Calculated properties

Calculations on arsenic at the silicon position neighboring the oxygen vacancy in alpha-quartz SiO2 (charge -1, atom: O with 1 Si at 1.61 Å and 1 As at 1.83 Å, 1.8 Å from the defect) with r²SCAN yield a ground-state Bader charge of O of -1.42 e and a Δq_Bader(O) relative to the pristine bulk of 0.20 e.
With r2SCAN on r2SCAN+rVV10 geometries, we obtain for a surface O atom (bonded to H, and to C of the adsorbate; 2.1 Å above the adsorbate-free surface's top heavy atom) beside reacted CO2 (turned into CHO3 (with OH from the slab, on Hf)) on hydroxylated m-HfO2(-111) slab with 2.3 singly coordinated and 2.3 bridge-bonded OH groups per nm² of surface (adsorbate coverage of 0.76 per nm²) (remark: other products may be lower) a ground-state Bader charge of O of -1.17 e and a net Bader charge of the core-ionized oxygen atom, core-hole charge included of -0.71 e.